Computed values

We ran LDA on a freestanding sheet of niobium molybdenum sulfide NbMoS<sub>4</sub> (Cm, #8) (1L nanosheet) and found that its D(E) averaged from about 0.2 eV below to about 0.2 eV above E<sub>F</sub> is 0.532 states/eV per atom. We ran WC on the (110) surface of intermetallic LiCdPtSn (F-43m, #216) (4.6 Å thin film) (remark: doubtful) and found that its D(E) averaged from about 0.2 eV below to about 0.2 eV above E<sub>F</sub> is 0.401 states/eV per atom. We ran revPBE on the (111) surface of L12 MgAg3 (Pm-3m) (4.7 Å film) (remark: doubtful) and found that its D(E) averaged from about 0.2 eV below to about 0.2 eV above E<sub>F</sub> is 0.338 states/eV per atom. We ran LDA on the (11-20) surface of Si<sub>3</sub>C (R3m, #160) (6.6 Å thin film) and found that its D(E) averaged from about 0.2 eV below to about 0.2 eV above E<sub>F</sub> is 0.336 states/eV per atom.